DFT results

Cd4HgSSe4 (space group Imm2), V_Cd^0 (site 2 of 4), 30-atom supercell | LDA | calculated largest gap near EF 0.488 eV | calculated HOMO-LUMO gap 0.000 eV